amorphous InGaZnO4 generated with a cooling rate of 270 K/ps, Ga atom (bonded to 4 O; 2.91 Å from the defect) at interstitial H (charge +1; as a hydroxyl; nearest metals Ga at 2.4 Å, Ga at 2.6 Å, In at 2.7 Å, In at 2.8 Å and Ga at 2.9 Å)
functional: HSE06 on r2SCAN geometries
remark: such values missed their lab check; a learned potential made the glass
⁷¹Ga quadrupole coupling C_Q (eQV_zz/h): 30.7 MHz

a-SiO2 terminated by OH at an areal density of 4.1 nm⁻², band of the torsion of CH3 bonded to N (mixed with the rock of CH3 bonded to N; one mode per cell) at the reacting site before the step O-H* + O-Hf(C5H5)(NMe2)2* → (O)2Hf(C5H5)(NMe2)* + HNMe2 (earlier: HfCp(NMe2)3 binds at O-H and loses NMe2 as HNMe2), cell area 1.5 nm²
functional: rev-vdW-DF2
remark: not checked against measurements; one small patch, and a learned potential made the glass
IIR per cell (E ⊥ surface): 0.8 km/mol

(111) surface of platinum carrying 0.9 Br per nm² on the terrace, etch step *PtBr + *Br → PtBr2(g) (the Pt is an adatom, and takes Br from the terrace), 1.07 nm² surface cell
functional: RPBE//r2SCAN+rVV10
remark: not checked against measurements; a higher saddle may lie on the way; its electronic state is in doubt; the open-shell product is less sure
overall activation energy with desorption included, taken as the largest climb from any state to a later one: 1.97 eV

In-Ga-Zn oxide (amorphous, 2:1:1 metal atomic ratio), O atom (bonded to 3 In and 1 Ga at 1.95 to 2.44 Å), quenched structure 4, no defects
functional: DFT (r2SCAN)
remark: such values missed their lab check; a learned potential made the glass
C_Q(¹⁷O): 3.10 MHz
EFG asymmetry parameter η: 0.49

second transition state in the aqueous cleavage of the Si-P bond of SiH2(OH)-PH2 (a cluster model of phosphorus-doped silicon) by water, 3 further explicit waters, in pure water, associative path; at this point: Si-P breaks and 3 H transfers
functional: ωB97M-V/SMD//B3LYP-D4
Si-P Wiberg bond order (bond to the leaving group): 0.56
partial charge on the central Si from IAO population analysis: 1.19 e
IAO charge on the leaving P: -0.34 e

F-covered Si(100)-p(2×1) with all dimers doubly occupied (one F per dimer Si), In atom (in C2H6In; bonded to 2 C, and to F of the surface) of reacted InMe3 (split into C2H6FIn (with F from the slab, with no bond to the surface) and CH3 (on Si)), at a coverage of 0.85/nm²
functional: r2SCAN ΔSCF on r2SCAN+rVV10 geometries
remark: not checked against measurements; other products may be lower
indium 3d5/2 core-electron binding energy relative to that of In bonded to 3 C in an isolated In(CH₃)₃ molecule: 0.69 eV
initial-state part of the In 3d5/2 shift (relative to In bonded to 3 C in gaseous InMe3): 1.85 eV
final-state (screening) part of the In 3d5/2 shift (relative to In bonded to 3 C in gaseous InMe3): -1.16 eV

gaseous PdI2⁻, doublet, anion of: palladium diiodide
functional: ωB97X-D3(BJ)
distance between the central Pd atom and a coordinating I atom: 2.608 Å
bond angle ∠(I–Pd–I): 180 °

bare Mo(110) surface, surface Mo atom (bonded to 10 Mo, and to O of the adsorbate; level with the adsorbate-free surface's top heavy atom; one of 2 alike) beside intact adsorbed hexafluoroacetylacetone (enol), at a coverage of 0.89/nm²
functional: RPBE ΔSCF on r2SCAN+rVV10 geometries
remark: its lab check passed, but had no case like this
binding energy of the Mo 3d5/2 photoemission line (zero at the Fermi level, calibrated using one measured line): 227.72 eV
Mo 3d5/2 chemical shift referenced to the substrate's own Mo 3d5/2 line: -0.18 eV